compound, case, theory, remark, result
reconstructed OH-terminated amorphous InGaZnO4 surface after OH-to-Br exchange at 1.7 nm⁻², "recoil ejection of Br from the surface, Br knocked outward at 0° to the surface normal, starting 0.85 Å below the highest atom, 1 Br-Ga bond to the substrate, 1.16 nm² supercell at 0 K", RPBE on r²SCAN geometries, not checked against measurements; a learned potential made the glass, energy required to fully detach neutral Br without re-optimisation of any atomic positions 3.42 eV
a-HfO2 with an areal OH density of 6.7 nm⁻², "recoil ejection of Hf(OH) from the surface, 1.19 nm² cell, 0 K, initial velocity along the outward normal given to the whole Hf(OH) unit, which is anchored by 5 Hf-O bonds and whose Hf sits 3.64 Å below the top atom", PBEsol on r²SCAN geometries, not checked against measurements; a learned potential made the glass, unrelaxed removal energy of neutral Hf(OH) (all atoms fixed) 19.57 eV
H-covered Si(111) (one H on each first-layer Si) after incorporating 2.6 HF units per nm² of surface, "recoil ejection of Si2HF3 from the surface, COM kick to Si2HF3 along the outward normal, 2 Si-Si bonds to slab, group's Si at depth 2.96 Å from topmost atom, A_cell = 1.15 nm², T = 0 K", RPBE on r²SCAN geometries, the same calculation in r2SCAN missed its lab check on differences between elements' cohesive energies, unrelaxed removal energy of neutral Si2HF3 (all atoms fixed) 4.09 eV
"amorphous SiO2 bearing OH, reconstructed and then loaded with 0.7 HCl per square nanometre", "recoil ejection of H from the surface, kick along the outward normal to the H atom and not to its ligands, which has 1 H-Cl bond to the surface or its ligands and lies 0.71 Å below the highest atom, 1.45 nm² cell at 0 K", PBEsol on r²SCAN geometries, not checked against measurements; a learned potential made the glass, energy required to fully detach neutral H without re-optimisation of any atomic positions 5.02 eV
fluorinated m-ZrO2(-111) (18.0 F/nm²), "recoil ejection of F from the surface, momentum imparted along the outward normal to the topmost atom, F, held to the surface by 1 F-Zr bond, 1.33 nm² surface cell at 0 K", PBEsol on r²SCAN geometries, not checked against measurements, energy required to fully detach neutral F without re-optimisation of any atomic positions 6.95 eV
"molybdenum (110) (clean starting surface, added hydrogen coverage 1.2 nm⁻²)", "recoil ejection of Mo from the surface, Mo pushed directly away from the surface along its normal, 10 Mo-Mo and 1 Mo-H bonds holding it, 1.11 Å beneath the uppermost atom, 0.84 nm² cell at 0 K", r²SCAN+rVV10 on r²SCAN geometries, the same calculation in r2SCAN missed its lab check on differences between elements' cohesive energies, energy required to fully detach neutral Mo without re-optimisation of any atomic positions 7.77 eV
"hydrogen-terminated Si0.5Ge0.5 (100)-(2×1) with singly capped dimer atoms, modified by adding 3.3 × 10¹⁴ cm⁻² of HCl", "recoil ejection of GeHSiCl3 from the surface, outward normal recoil direction for the entire GeHSiCl3 unit, held by 1 Ge-Ge and 1 Ge-Si bonds to the surface, Ge 3.46 Å below the uppermost atom, 1.22 nm² slab at 0 K", r²SCAN+rVV10 on r²SCAN geometries, not checked against measurements, unrelaxed removal energy of neutral GeHSiCl3 (all atoms fixed) 4.80 eV
"initially bare TiN(100), then modified (added Cl: 5.6 per nm²)", "recoil ejection of TiCl from the surface, kick along the outward normal to the group TiCl as a whole, which has 5 Ti-N bonds to the surface and whose Ti lies 2.25 Å below the highest atom, 0.71 nm² cell at 0 K", r²SCAN+rVV10 on r²SCAN geometries, not checked against measurements, unrelaxed removal energy of neutral TiCl (all atoms fixed) 8.49 eV